Formula & Space group & Theory & Result \\
\hline
rhombohedral AlLaMg2Pd4 & R-3m, No. 166 & r²SCAN & mean Bader atomic volume of lanthanum 23.5 Å^3; mean Bader atomic volume of magnesium 6.0 Å^3; mean Bader atomic volume of palladium 26.2 Å^3; mean Bader atomic volume of aluminum 7.5 Å^3 \\
NdIrGe2 & Immm & r²SCAN & G 63.8 GPa; E-modulus 164 GPa; Poisson's ratio σ 0.28; crystallographic density Dx 10.1 g/cm^3; bulk modulus B 127 GPa; universal anisotropy index A^U 0.28 \\
tetragonal GeRuSm & P4/nmm, No. 129 & r²SCAN & electric field gradient Vzz at Ru 4.23 ×10²¹ V/m²; ηQ(Ru) 0.00; Ru quadrupolar coupling constant CQ (absolute value) 47.0 MHz; highest NQR transition frequency for Ru 14.1 MHz; electric field gradient Vzz at Ge -1.21 ×10²¹ V/m²; ηQ(Ge) 0.00 \\
monoclinic Al8GaZn2 & C2/m, No. 12 & r²SCAN & unscreened plasma frequency 10.33 eV; Fermi-surface rms average of vF 13.9 ×10⁵ m/s; ρλ 6.75 ×10⁻¹⁶ Ω m²; lowest Drude plasma frequency 9.98 eV; largest principal value of ωp 10.74 eV; resistivity–mean free path product along the best axis 6.32 ×10⁻¹⁶ Ω m² \\
monoclinic Cs4Se4Th & C2/m, No. 12 & r2SCAN+rVV10 & occupation n_5p per Cs atom 5.9; barycentre of the filled part of the Cs 5p band referenced to the valence band edge Ev -8.35 eV; occupation n_6d per Th atom 2.2; occupation n_5f per Th atom 0.6; barycentre of the filled part of the Th 5f band referenced to the valence band edge Ev -0.56 eV; occupation n_4p per Se atom 5.0 \\
rhombohedral Cr3RhS6 & R-3, No. 148 & r²SCAN & Pugh ratio (K/G) 1.46; longitudinal sound velocity vL 5.99 km/s; vt 3.59 km/s; average sound velocity 3.97 km/s; Debye temperature θD 459 K; minimum lattice thermal conductivity 1.1 W m⁻¹ K⁻¹ \\
Mn5Fe3 & Cmmm & r²SCAN & C_abs/V of a small sphere in water (400–700 nm) 11 μm²/μm³; C_abs/V of a small sphere in water (700–1350 nm) 3.0 μm²/μm³ \\
Y6RhAs2 & P-62m & r2SCAN+rVV10 & magnetic moment per atom 0.41 Bohr magnetons per atom \\
orthorhombic Cu2Ge3Sc2 & Cmcm, No. 63 & r²SCAN & occupation n_3d per Sc atom 2.0; EF-referenced center of mass of the occupied Sc 3d partial DOS -2.40 eV; occupation n_3d per Cu atom 9.7; EF-referenced center of mass of the occupied Cu 3d partial DOS -3.97 eV; occupation n_4s per Ge atom 1.4; EF-referenced center of mass of the occupied Ge 4s partial DOS -9.64 eV \\
orthorhombic PS4Sc6 & Cmcm, No. 63 & r²SCAN & D(EF) 0.53 per eV per atom \\
rhombohedral Br6In2KSc & R-3, No. 148 & r2SCAN+rVV10 shifted to the HSE06 gap & refractive index for 589 nm light polarised normal to the c axis 2.09; refractive index at 589 nm for light polarized along c 2.10 \\
trigonal Al2Fe3Si & P-3m1, No. 164 & r²SCAN & unscreened free-carrier plasma energy ħω_p 3.65 eV; fraction of incident sunlight absorbed by an opaque specimen 48 %; visible transmittance T_vis at a film thickness of 10 nm 34 %; mean interband ε″ (800–2500 nm) 25 \\
hexagonal FeMn4N2Zn & P-6m2, No. 187 & r²SCAN & D(EF) 0.42 per eV per atom \\
cubic MoV4Zr & F-43m, No. 216 & r²SCAN & formation energy per atom 0.02 eV per atom \\
NbMnIrGa & F-43m & r²SCAN & reflectance at 450 nm 45 %; reflectance at 550 nm 52 %; reflectance at 633 nm 48 %; reflectance at 650 nm 48 % \\
AuIr2Te4 & Fd-3m & r2SCAN+rVV10 & occupation n_5d per Au atom 9.7; EF-referenced center of mass of the occupied Au 5d partial DOS -4.51 eV; occupation n_5d per Ir atom 8.0; EF-referenced center of mass of the occupied Ir 5d partial DOS -2.93 eV; occupation n_5s per Te atom 1.8; EF-referenced center of mass of the occupied Te 5s partial DOS -12.06 eV \\